DFT results

Compound	Symmetry	System	Theory	Remark	Calculated band gap narrowing [eV]	Valence band edge relative to the perfect crystal's [eV]	Conduction band edge relative to the perfect crystal's [eV]
ZnTe (zinc telluride)	#216	antiphase domain boundary on (110), after sliding sideways from the ideal structure, repeated every 30 Å	TASK on r2SCAN geometries	not checked against measurements	1.602	0.679	-0.923